Simulation summary

KRhSeS in C2/m; DFT-PBEsol (remark: doubtful); mean high-frequency relative permittivity 10.95; n∞ (orientational average) 3.309
LiLuSeS in P1; DFT-PBEsol; mean high-frequency relative permittivity 6.791; n∞ (orientational average) 2.606